Calculated properties

| compound | symmetry | system | method | remark | result |
|---|---|---|---|---|---|
| β-trisilicon tetranitride | P63/m, no. 176 | Tc-on-Si substitution (Tc_Si), net spin 2 μB at charge +1 and 1 μB at charge 0 | HISS | this method missed its lab check | donor level (0/+) above Ev 1.95 eV; donor level (0/+) below Ec 4.67 eV |
| boron ad-atom on a single freestanding sheet of 2H-phase MoSe2 | - | - | hybrid DFT (HSE06) | the same atoms are lower as another defect; such values missed their lab check | double donor level (+/2+) above Ev -0.43 eV; double donor level (+/2+) below Ec 2.41 eV; (+2/+1) charge transition level relative to the vacuum level -6.16 eV; donor level (0/+) above Ev 0.88 eV; donor level (0/+) below Ec 1.09 eV; (+1/0) charge transition level relative to the vacuum level -4.84 eV |
| alpha-molybdenum(IV) telluride | - | Pt-on-Mo substitution (Pt_Mo) | hybrid DFT (HSE06) | spin-orbit coupling matters here, and is left out; less sure for a partly filled d or f shell | donor level (0/+) above Ev 0.18 eV; donor level (0/+) below Ec 1.03 eV |
| ordered Ga0.25Al0.75P | P-43m, no. 215 | Mg interstitial (Mg_i), an ordered alloy | DD-RSH-CAM | a lower state may be missing; this method missed its lab check | transition level (0/2+) above Ev 1.93 eV; transition level (0/2+) below Ec 0.53 eV |
| gallium monoarsenide | - | Bi-on-Ga substitution (Bi_Ga), in its lowest form at each charge | hybrid DFT (HSE06) | - | double donor level (+/2+) above Ev 0.30 eV; pressure coefficient of the (+2/+1) transition level relative to the valence band maximum 6 meV/GPa; pressure derivative of the (+2/+1) level depth below the conduction-band minimum 111 meV/GPa |
| rutile (titanium(IV) oxide) | - | Os-on-Ti substitution (Os_Ti), net spin 2 μB at charge 0 and 1 μB at charge -1 | HISS | depends on the cell's size; this method missed its lab check | acceptor level (−/0) above Ev 3.37 eV; acceptor level (−/0) below Ec 0.78 eV |
| ordered AlSb0.75As0.25 | P-43m, no. 215 | Ni-on-Al substitution (Ni_Al), an ordered alloy | r2SCAN+rVV10 with HSE06 band edges | not converged with the cell's size; spin-orbit coupling matters here, and is left out; less sure for a partly filled d or f shell; a charge may not be stable; this method missed its lab check | donor level (0/+) above Ev 0.00 eV; donor level (0/+) below Ec 1.42 eV |
| B-Nb2O5 | C2/c | Co on Nb's site | r2SCAN with HSE06 band edges | less sure for a partly filled d or f shell; a charge may not be stable; the host's gap is unsure; this method missed its lab check | acceptor level (−/0) above Ev 1.70 eV; acceptor level (−/0) below Ec 2.36 eV; double acceptor level (2−/−) above Ev 1.77 eV; double acceptor level (2−/−) below Ec 2.29 eV |
| BN | F-43m | B on N's site, net spin 1 μB at charge -1 and 0 μB at charge -2 | HISS | this method missed its lab check | double acceptor level (2−/−) above Ev 4.34 eV; double acceptor level (2−/−) below Ec 2.31 eV |
| BiSbTe3 | P2/m, no. 10 | Cr interstitial (Cr_i), an ordered alloy | hybrid DFT (HSE06) | an unsure finite-size correction; a lower state may be missing; spin-orbit coupling matters here, and is left out; less sure for a partly filled d or f shell; a charge may not be stable; this method missed its lab check | triple donor level (2+/3+) above Ev 0.08 eV; triple donor level (2+/3+) below Ec 0.56 eV; double donor level (+/2+) above Ev 0.30 eV; double donor level (+/2+) below Ec 0.33 eV |
| rhombohedral AlF3 | - | Bi replacing Al | G0W0 from r2SCAN + r2SCAN relaxation energies | spin-orbit coupling matters here, and is left out; an unsure finite-size correction; the carriers may be the host's own; a charge may not be stable; the host's gap may be too narrow; not converged with the cell's size; not checked against measurements | double donor level (+/2+) above Ev 2.89 eV |
| aluminium nitride | - | Mo-on-Al substitution (Mo_Al), net spin 4 μB at charge -1 and 5 μB at charge -2 | DFT (r2SCAN) | this method missed its lab check | double acceptor level (2−/−) above Ev 4.50 eV; double acceptor level (2−/−) below Ec 0.40 eV |
| tellurium-I | - | Sn substitutional (Sn_Te) | hybrid DFT (HSE06) | an unsure finite-size correction; spin-orbit coupling matters here, and is left out; may be too deep; a charge may not be stable; this method missed its lab check | acceptor level (−/0) above Ev 0.10 eV; acceptor level (−/0) below Ec 0.52 eV; double acceptor level (2−/−) below Ec 0.42 eV |
| ordered ZnSe0.25S0.75 | P-43m, no. 215 | B-on-Se substitution (B_Se), an ordered alloy | r2SCAN with HSE06 band edges | a charge may not be stable; the host's gap may be too narrow | donor level (0/+) above Ev 1.07 eV; donor level (0/+) below Ec 1.96 eV; acceptor level (−/0) above Ev 1.19 eV; acceptor level (−/0) below Ec 1.84 eV |
| alpha-aluminum(III) oxide | - | Te-on-O substitution (Te_O), net spin 1 μB at charge +5 and 0 μB at charge +4, in a metastable form at charge +4 | HISS | it has rearranged away from the named sites; an unsure charge correction; this method missed its lab check | transition level (4+/5+) above Ev 2.47 eV; transition level (4+/5+) below Ec 6.98 eV |
| ordered In0.5Al0.5P | P-4m2, no. 115 | Re-on-Al substitution (Re_Al) | r2SCAN with HSE06 band edges | spin-orbit coupling matters here, and is left out; less sure for a partly filled d or f shell | double donor level (+/2+) above Ev 0.33 eV; double donor level (+/2+) below Ec 1.94 eV; donor level (0/+) above Ev 0.78 eV; donor level (0/+) below Ec 1.49 eV; acceptor level (−/0) above Ev 1.82 eV; acceptor level (−/0) below Ec 0.44 eV |